DFT results

| formula | symmetry | case | theory | QTAIM charge of a single Si atom 1.1 Å away from the defect centre [e] | average Bader charge of 2 C atoms 1.8 Å from the defect center [e] | q$_{Bader}$(C) at 2.8 Å from the defect centre (mean of 2 atoms, lower-valued of 2 distinct sets there) [e] | mean net Bader charge of 2 carbon atoms located 2.8 Å from the center of the defect (algebraically higher of 2 site types there) [e] | average Bader charge of 4 Si atoms 2.8 Å from the defect center [e] | average Bader charge of 3 Si atoms 3.7 Å from the defect center [e] |
|---|---|---|---|---|---|---|---|---|---|
| 4H-SiC | P6$_3$mc | interstitial Au atom, 4H structure, charge state +1, at the silicon site coordinated by 4 carbon atoms at 1.89 to 1.90 Å | DFT-r2SCAN | 2.75 | -2.68 | -2.83 | -2.37 | 2.75 | 2.74 |